Mo3O (P-31c), at 3 GPa by PBE → DOS within ~0.4 eV of EF 0.794 states/eV per atom